Calculated properties

H₃Se₂ (P1, No. 1) was studied in rev-vdW-DF2, where its lowest optical phonon at the zone centre (negative if imaginary) equals 48.82 cm⁻¹.
Within PET-MAD-S 1.6 (machine-learned potential), RbCaSbBr₆ (P312, No. 149) is found to have a lowest optical phonon at the zone centre (negative if imaginary) of 21.68 cm⁻¹.
Within LDA+U, RbCoO₂ (P6₃/mmc, No. 194) is found to have a lowest optical phonon at the zone centre (negative if imaginary) of 81.44 cm⁻¹.
Y₃Tl (Pm3̄m, No. 221) (+0.75% biaxial strain in the (111) plane) was studied in HSE06, where its lowest optical phonon at the zone centre (negative if imaginary) equals 76.51 cm⁻¹.
NbPt (R-3m) was studied in PET-OMAD-S (machine-learned potential), where its lowest optical phonon at the zone centre (negative if imaginary) equals 103.5 cm⁻¹.
NiBeZn₂S₄ (I4̄2m, No. 121) was studied in PET-OMat-S (machine-learned potential), where its lowest optical phonon at the zone centre (negative if imaginary) equals 97.52 cm⁻¹.
Within PBEsol, LiCoC₂O₆ (R3̄, No. 148) is found to have a lowest optical phonon at the zone centre (negative if imaginary) of 252.2 cm⁻¹.
Sr₂Pd₂Ag (Immm, No. 71) was studied in r²SCAN, where its lowest optical phonon at the zone centre (negative if imaginary) equals 70.94 cm⁻¹.
Ca₂HfTiO₆ (I4/m, No. 87) was studied in SevenNet-0 (machine-learned potential), where its lowest optical phonon at the zone centre (negative if imaginary) equals -136.7 cm⁻¹.
TiTa₂MoO₆ (R3, No. 146) was studied in MACE-MPA-0 (machine-learned potential) (remark: doubtful: it relaxed to a cell whose proportions differ from the given one's by over 8%), where its lowest optical phonon at the zone centre (negative if imaginary) equals 77.04 cm⁻¹.
Within MACE-MPA-0 (machine-learned potential), ZnPtO₃ (Cmmm, No. 65) is found to have a lowest optical phonon at the zone centre (negative if imaginary) of 89.87 cm⁻¹.
Within MACE-MPA-0 (machine-learned potential), CoNi₃Se₄ (P4̄3m, No. 215) is found to have a lowest optical phonon at the zone centre (negative if imaginary) of 65.97 cm⁻¹.
CrRuFe2P4 (Pm) was studied in MACE-MPA-0 (machine-learned potential), where its lowest optical phonon at the zone centre (negative if imaginary) equals 128.8 cm⁻¹.
Within optB88-vdW, LaCdIn5 (P4/mmm) is found to have a lowest optical phonon at the zone centre (negative if imaginary) of 25.10 cm⁻¹.
MgHg4S4Se (Imm2) was studied in PET-MAD-S 1.6 (machine-learned potential), where its lowest optical phonon at the zone centre (negative if imaginary) equals 17.96 cm⁻¹.
Within r²SCAN, α-UH₂O₄ (+1% biaxial strain in the (100) plane) is found to have a lowest optical phonon at the zone centre (negative if imaginary) of 52.38 cm⁻¹, a mean electronic relative permittivity of 3.767 and a long-wavelength refractive index (mean over directions) of 1.941. Experiment gives unstrained UH2O4 (β, Pbca) a refractive index of 1.745 (at 589 nm, middle principal value).
Nb₂TaMo (Fm3̄m, No. 225) was studied in SevenNet-l3i5 (machine-learned potential), where its lowest optical phonon at the zone centre (negative if imaginary) equals 120.7 cm⁻¹.
C₇H₄Cl₂O (P2₁, No. 4) (at 2 GPa) was studied in r²SCAN+D3(BJ), where its lowest optical phonon at the zone centre (negative if imaginary) equals 25.36 cm⁻¹.
Within PBEsol, Ta₅Mn₄Co (P4/mmm, No. 123) is found to have a lowest optical phonon at the zone centre (negative if imaginary) of 51.05 cm⁻¹.
Within SevenNet-l3i5 (machine-learned potential), Nb3Cr2 (I4/mmm) is found to have a lowest optical phonon at the zone centre (negative if imaginary) of 73.37 cm⁻¹.
MnAlB (Cmmm, No. 65) was studied in MACE-MPA-0 (machine-learned potential), where its lowest optical phonon at the zone centre (negative if imaginary) equals 148.0 cm⁻¹.
gray selenium (Se) was studied in LDA, where its lowest optical phonon at the zone centre (negative if imaginary) equals 137.2 cm⁻¹.
La₄Ni₈CuAgSb₆ (I4̄2m, No. 121) was studied in SevenNet-0 (machine-learned potential), where its lowest optical phonon at the zone centre (negative if imaginary) equals -30.62 cm⁻¹.
SbO2IF8 (P21/c) was studied in r²SCAN+D3(BJ), where its lowest optical phonon at the zone centre (negative if imaginary) equals 34.98 cm⁻¹.
Ru₄SiGe (Pmn2₁, No. 31) was studied in SevenNet-0 (machine-learned potential), where its lowest optical phonon at the zone centre (negative if imaginary) equals 59.00 cm⁻¹.
Within PET-OMat-S (machine-learned potential), Ru₂AgCu₃ (Amm2, No. 38) is found to have a lowest optical phonon at the zone centre (negative if imaginary) of 53.19 cm⁻¹.
C₂₄H₁₆S₂ (P2₁, No. 4) was studied in rVV10, where its lowest optical phonon at the zone centre (negative if imaginary) equals -101.3 cm⁻¹.
Within vdW-DF3-opt1, C₂₄H₁₈N₆ (P1̄, No. 2) (at 1.5 GPa) is found to have a lowest optical phonon at the zone centre (negative if imaginary) of 24.66 cm⁻¹.
Ga₂Al₄AsSb₅ (Pmm2, No. 25) was studied in MACE-MPA-0 (machine-learned potential), where its lowest optical phonon at the zone centre (negative if imaginary) equals 42.55 cm⁻¹.
KNaCeCl₆ (Cm, No. 8) was studied in MACE-MPA-0 (machine-learned potential), where its lowest optical phonon at the zone centre (negative if imaginary) equals 18.32 cm⁻¹.
Within MACE-MPA-0 (machine-learned potential), Ca₂Ag₂MnNi₇ (Pm, No. 6) is found to have a lowest optical phonon at the zone centre (negative if imaginary) of 82.84 cm⁻¹.
CoCu₆ (R3̄, No. 148) was studied in PBEsol, where its lowest optical phonon at the zone centre (negative if imaginary) equals 151.6 cm⁻¹.